Calculated properties

According to LC-ωPBE-D3(BJ)/SMD//B3LYP-D4, the aqueous cleavage of the Ti-O bond of Ti(OH)3-OTi(OH)3 (a cluster model of TiO2) by water (no further explicit waters, etchant at 1 mol/L, hydrolysis) (remark: this method missed its lab check; the metal has fewer neighbors than in many solids, so may react far more easily than its film; the metal may hold too few waters; ωB97M-V's barriers on metals are below measured ones; forms with a further bridge, which can be much lower, were left out) has a Gibbs free energy barrier at 25 °C (largest rise from the reactants or any preceding minimum) of 48.7 kJ/mol and a base-10 logarithm of the per-bond Eyring rate (s⁻¹) in neat water at 25 °C of 4.3.
According to r2SCAN on HSE06 geometries, the Ru$_{i}$ defect in alpha-alumina (charge 0, spin 1, about S6 symmetry, nucleus: Ru with 2 Al at 2.20 Å and 6 O at 2.22 Å, part of the defect and with the most spin) (remark: the ground state is unsure) has a local spin population from Voronoi analysis of 1.584 electrons.
According to RPBE, ruthenium dioxide (P4$_2$/mnm) (rutile structure, shear on the (110) plane in the [001] direction, remaining stresses relaxed to zero) has a shear component of the Cauchy stress at an imposed shear strain of 1.4% of 1.55 GPa, a shear component of the Cauchy stress at an imposed shear strain of 3.5% of 3.87 GPa, a shear component of the Cauchy stress at an imposed shear strain of 7% of 7.70 GPa, a shear component of the Cauchy stress at an imposed shear strain of 10.5% of 11.4 GPa, a shear component of the Cauchy stress at an imposed shear strain of 14% of 15.0 GPa and a shear component of the Cauchy stress at an imposed shear strain of 17.5% of 18.3 GPa.
At the r²SCAN level, Li on Mg's site in MgZnO2 (Pmc21) (an ordered alloy) shows a QTAIM charge of the Li atom with the defect in the -1 charge state of 0.89 e.
According to G0W0@ωB97X-D3(BJ)//ωB97X-D3(BJ), gaseous MoO2(OiPr) (name: isopropoxodioxomolybdenum) (remark: not checked against measurements) has an E$_B$ of occupied level 13 (numbered from the HOMO, degenerate levels grouped) of 15.6 eV, an E$_B$ of occupied level 14 (numbered from the HOMO, degenerate levels grouped) of 16.3 eV, an E$_B$ of occupied level 15 (numbered from the HOMO, degenerate levels grouped) of 17.1 eV, an E$_B$ of occupied level 16 (numbered from the HOMO, degenerate levels grouped) of 20.1 eV, an E$_B$ of occupied level 17 (numbered from the HOMO, degenerate levels grouped) of 23.1 eV and an E$_B$ of occupied level 18 (numbered from the HOMO, degenerate levels grouped) of 25.1 eV.
At the ωB97M-V/C-PCM//B3LYP-D4 level, the hydrolytic cleavage of the Si–N bond of Si(NH$_2$)$_2$-NH in the cyclic silicon nitride cluster Si(NH$_2$)$_2$NH(SiH$_2$NH)$_3$ by aqueous acid (H$_3$O⁺) (1 M etchant, 3 more waters treated explicitly, associative channel) (remark: this method missed its lab check) shows a relative Gibbs energy of the pre-reactive complex (25 °C, separated reactants as zero) of -22.4 kJ/mol, a Gibbs free energy change at 25 °C from the separated reactants to transition state 1 (Si-O bond-forming step) of 4.6 kJ/mol, a ΔG(INT1, adduct) at 25 °C relative to separated reactants of -12.5 kJ/mol, a Gibbs free energy of the second transition state (H transfer) relative to the separated reactants at 25 °C of -7.2 kJ/mol, a Gibbs free energy change from the separated reactants to the second intermediate, an adduct, at 25 °C of -24.4 kJ/mol and a ΔG(TS3, 2 H transfers) vs. separated reactants at 25 °C of 2.6 kJ/mol.
At the transition-state theory on HSE06-D3(BJ)//r2SCAN+rVV10 level, the etch step (*Si)3Si• + PF5(g) → (*Si)3SiF + PF4(g) (the dangling bond taking F from PF5) on (111) surface of silicon with one F atop every top-layer Si atom (1.15 nm² surface cell) (remark: this method missed its lab check on barriers; semilocal DFT tends to lower or remove radicals' barriers) shows a log10 of the rate coefficient in s⁻¹ for crossing the activation barrier from the adsorbed state, 25 °C of -5.3 and a log10 of the rate coefficient in s⁻¹ for crossing the activation barrier from the adsorbed state, 250 °C of 2.1.
At the LAK on r2SCAN geometries level, an O atom (bonded to 3 In and 1 Zn; 3.86 Å from the defect) at interstitial H (charge +1; as a hydroxyl; nearest metals Zn at 2.5 Å, In at 2.7 Å, In at 2.8 Å, In at 2.8 Å and In at 3.4 Å) in a-InGaZnO (In:Ga:Zn = 10:1:1) (remark: such values missed their lab check; a learned potential made the glass) shows a ¹⁷O NMR quadrupolar coupling parameter C_Q of 3.86 MHz.
According to r²SCAN, La substituted at the W position in non-crystalline W$_{64}$B$_{20}$N$_{16}$ (site average) (remark: not checked against measurements; a learned potential made the glass) has an E$_f$ of the substitutional defect relative to bulk La and bulk W of 1.71 eV.
According to RPBE molecular dynamics, one impact of a neutral 25 eV O atom on a-SiO$_2$ surface at a free OH coverage of 1.4 per nm² (incident along the normal, aimed at a point 0.1 Å from the highest Si atom, on a line that passes 1.28 Å from O at the top and 1.96 Å from H 0.1 Å above the top, slab at 0 K) (remark: not checked against measurements; one trajectory, not a mean; a learned potential made the glass) has a maximum depth d$_{max}$ of O below the topmost host atom (negative above it) of -0.17 Å and a maximum recoil energy of any slab atom of 13.65 eV.
According to r2SCAN+rVV10//rev-vdW-DF2, the reaction Ru(C2H4)Cl3* → RuCl3* + C2H4* on Al/Ru-terminated RuAl(110) (remark: the same calculation in rev-vdW-DF2 missed its lab check; the slab's lower magnetic state isn't used; the top lies below the separated reactants or products) has a forward activation barrier from the adsorbed reactant of 0.11 eV.
At the r2SCAN on r2SCAN+rVV10 geometries level, a C atom (bonded to 3 H and C) of intact adsorbed RuCpEt(CO)2 on W(110) (clean surface) (adsorbate coverage of 0.88 per nm²) shows a ground-state partial charge on C from Bader analysis of 0.01 e, a QTAIM charge of C in the presence of the core hole, including the hole's charge of -1.12 e and an adsorbate's uptake of Bader electrons in response to core ionisation (overstates the charge transfer) of 0.61.
At the PBE0-D4//rev-vdW-DF2 level, the sublimation Fe2(C4H14NSi2)4(s) → Fe2(C4H14NSi2)4(g) (C4H14NSi2 has SMILES C[SiH](C)[N-][SiH](C)C) (1 formula unit per primitive cell of the P-1 molecular crystal) (remark: the same calculation in rev-vdW-DF2 missed its lab check on differences between like compounds; the crystal's bond lengths may be wrong, to judge by measurements) shows a Δ$_{sub}$H at 298 K of 145.1 kJ/mol.
According to HISS, O vacancy in the vicinity of the a-SiO$_2$/a-HfO$_2$ interface (model no. 2) (0.6 Å into the amorphous SiO2 from interface 1, total charge 0, reaction: the O vacancy + H2 → 2 H on its cations) (remark: one path at one site in one model; the bonds that change differ from those named; not checked against measurements) has an IS energy referenced to the separated reactants, neutral site and gas-phase H$_2$ of 0.34 eV, an apparent reaction barrier measured from the isolated neutral site and gaseous H$_2$ of 2.67 eV and a ΔE$_{FS}$ vs. neutral site + H$_2$(g) of -0.13 eV.
At the r2SCAN on HSE06 geometries level, the Ga$_{Al}$–Y$_{Al}$ complex in aluminum nitride (charge +1, spin 1/2, about C1 symmetry, nucleus: Al with 4 N at 1.85 to 1.95 Å, 1.95 Å from the atom with the most spin) shows a ²⁷Al nuclear quadrupole coupling constant (NQCC) of 10.2 MHz and a local spin population from Voronoi analysis of -0.003 electrons.
According to collision-limit rate theory on CCSD(T)//ωB97X-D3(BJ), the gas-phase reaction Zr(NH$_2$)$_3$Cl + NH$_3$ → Zr(NH$_2$)$_4$ + HCl (remark: the same calculation in ωB97M-V missed its lab check on rates; no saddle was found, and the real rate may be far lower) has a log10 k$_∞$ at 100 °C (upper limit, k$_∞$ in cm³ molecule⁻¹ s⁻¹) of -24.6, a log10 k$_∞$ at 200 °C (upper limit, k$_∞$ in cm³ molecule⁻¹ s⁻¹) of -21.3, a log10 k$_∞$ at 300 °C (upper limit, k$_∞$ in cm³ molecule⁻¹ s⁻¹) of -19.1 and a log10 k$_∞$ at 400 °C (upper limit, k$_∞$ in cm³ molecule⁻¹ s⁻¹) of -17.5.